Computed values

Compound & System & Theory & Remark & Bond strength (BDE, 0 K) [eV] \\
\hline
the gas-phase dissociation ZnH(OEt) → ZnH + OEt & - & PBE0-D3(BJ)//ωB97X-D3(BJ) & not checked against measurements; a structure keeps a stray imaginary mode & 3.47 \\
gas-phase dissociation SnCl(OEt) → Sn(OEt) + Cl & - & ωB97M-V//ωB97X-D3(BJ) & not checked against measurements & 4.19 \\
the gas-phase dissociation Ir(acac)(chd) → Ir(chd) + acac & acac: acetylacetonato, chd: 1,3-cyclohexadiene & r2SCAN-D4//ωB97X-D3(BJ) & not checked against measurements & 5.16 \\
gas-phase dissociation Ga(vinyl)2 → Ga(vinyl) + C2H3 & - & CCSD(T)//ωB97X-D3(BJ) & not checked against measurements & 1.73 \\
the gas-phase dissociation P(CF3) → P + CF3 & - & B2GP-PLYP-D3(BJ)//ωB97X-D3(BJ) & not checked against measurements & 2.53 \\
gas-phase dissociation TaCl3(OtBu) → TaCl3 + OtBu & - & B2GP-PLYP-D3(BJ)//ωB97X-D3(BJ) & not checked against measurements; a ground state's spin is unsure & 4.89 \\
dissociation of SiH(OSiH$_{3}$) into Si(OSiH$_{3}$) and H in the gas phase & - & CCSD(T)//ωB97X-D3(BJ) & not checked against measurements & 3.15 \\
the gas-phase dissociation Ru(CO)3(PH3) → Ru(CO)3 + PH3 & - & r2SCAN-D4//ωB97X-D3(BJ) & not checked against measurements & 1.60 \\
gas-phase dissociation SnMe3I → SnMe2I + CH3 & - & ωB97M-V//ωB97X-D3(BJ) & not checked against measurements & 2.90 \\
dissociation of CrF$_{5}$ into CrF$_{4}$ and F in the gas phase & - & PBE0-D3(BJ)//ωB97X-D3(BJ) & not checked against measurements & 1.14 \\
gas-phase dissociation BCl(NMe2)2 → BCl(NMe2) + NMe2 & - & ωB97M-V//ωB97X-D3(BJ) & not checked against measurements & 4.83 \\
the gas-phase dissociation GeH2F2 → GeHF2 + H & - & r2SCAN-D4//ωB97X-D3(BJ) & not checked against measurements & 3.39 \\
the gas-phase dissociation RhBr(CO)2 → RhBr(CO) + CO & - & CCSD(T)//ωB97X-D3(BJ) & not checked against measurements & 1.97 \\
the gas-phase dissociation Sn(NMe2) → Sn + NMe2 & - & ωB97M-V//ωB97X-D3(BJ) & not checked against measurements; an atom's spin-orbit lowering may be too small & 2.47 \\
the gas-phase dissociation HfF4(PMe3) → HfF3(PMe3) + F & - & ωB97M-V//ωB97X-D3(BJ) & not checked against measurements & 6.99 \\
gas-phase dissociation Al(tBu)Cl2 → Al(tBu)Cl + Cl & - & CCSD(T)//ωB97X-D3(BJ) & not checked against measurements & 5.05 \\
the gas-phase dissociation AlH2(OH2) → AlH2 + H2O & - & B2GP-PLYP-D3(BJ)//ωB97X-D3(BJ) & not checked against measurements & 0.59 \\
gas-phase dissociation TiF4(NCMe) → TiF4 + MeCN & NCMe: acetonitrile & r2SCAN-D4//ωB97X-D3(BJ) & not checked against measurements & 0.53 \\
the gas-phase dissociation YBr3 → YBr2 + Br & - & PBE0-D3(BJ)//ωB97X-D3(BJ) & not checked against measurements & 4.62 \\
gas-phase dissociation Ru(NMe2)2 → Ru(NMe2) + NMe2 & - & ωB97M-V//ωB97X-D3(BJ) & not checked against measurements & 2.78 \\
gas-phase dissociation PtMe3(OH) → PtMe2(OH) + CH3 & - & PBE0-D3(BJ)//ωB97X-D3(BJ) & not checked against measurements & 2.03 \\
dissociation of PtBr$_{3}$ into PtBr$_{2}$ and Br in the gas phase & - & PBE0-D3(BJ)//ωB97X-D3(BJ) & not checked against measurements & 1.63 \\
gas-phase AsO homolysis to As and O & - & PBE0-D3(BJ)//ωB97X-D3(BJ) & not checked against measurements & 4.73 \\
gas-phase dissociation GaMe(PH3) → GaMe + PH3 & - & r2SCAN-D4//ωB97X-D3(BJ) & not checked against measurements & 0.15 \\
CF$_{2}$=CH → CF$_{2}$C + H (gas phase) & parent molecule: 2,2-difluorovinyl radical & B2GP-PLYP-D3(BJ)//ωB97X-D3(BJ) & not checked against measurements & 4.39 \\
the gas-phase dissociation SiH2(nBu) → SiH(nBu) + H & - & r2SCAN-D4//ωB97X-D3(BJ) & not checked against measurements & 3.03 \\
dissociation of TiCl$_{3}$(O$_{2}$CH) into TiCl$_{2}$(O$_{2}$CH) and Cl in the gas phase & - & PBE0-D3(BJ)//ωB97X-D3(BJ) & not checked against measurements & 3.20 \\
gas-phase dissociation SnH2Et → SnHEt + H & - & ωB97M-V//ωB97X-D3(BJ) & not checked against measurements & 2.03 \\
gas-phase dissociation Ti(NMe2)(OH) → Ti(NMe2) + OH & - & PBE0-D3(BJ)//ωB97X-D3(BJ) & not checked against measurements; a ground state's spin is unsure & 5.09 \\
gas-phase dissociation FeCp(SiH3)(CO) → FeCp(CO) + SiH3 & - & ωB97M-V//ωB97X-D3(BJ) & not checked against measurements & 2.03 \\
gas-phase dissociation GeCl2(OMe) → GeCl2 + OCH3 & - & ωB97M-V//ωB97X-D3(BJ) & not checked against measurements & 1.58 \\
reaction NbF$_{5}$(NH$_{3}$)(g) → NbF$_{5}$(g) + NH$_{3}$(g) & - & r2SCAN-D4//ωB97X-D3(BJ) & not checked against measurements & 1.16 \\